DFT results

monoclinic C10H10Cl4MnN2 (C2/c, #15) / r2SCAN+rVV10 shifted to the HSE06 gap / refractive index at 589 nm (at 8° from c) 1.78 / refractive index at 589 nm (along b) 1.92 / refractive index at 589 nm (nearly perpendicular to the bc plane) 2.16
Sr3Fe2O7 (I4/mmm) / r2SCAN+U / elastic constant (C11) 241 GPa / elastic constant (C12) 83.2 GPa / elastic constant (C13) 90.2 GPa / elastic constant (C33) 243 GPa / elastic constant (C44) 78.6 GPa / elastic constant (C66) 94.7 GPa
tetragonal AlAuTe2 (P42/m, #84) / r2SCAN+rVV10 shifted to the HSE06 gap / calculated onset above band gap 0.53 eV / onset of direct absorption at 10 per μm 3.38 eV / direct absorption at 589 nm 0.00 per μm / efficiency of an ideal solar cell 0.5 μm thick by direct absorption 4.2 %
rhombohedral Y2H4S (R-3m, #166) / r²SCAN / bulk over shear modulus 1.39 / longitudinal sound speed 6.47 km/s / transverse sound speed 3.92 km/s / mean sound speed 4.33 km/s / Debye temperature 565 K / minimum lattice thermal conductivity 1.5 W/(m K)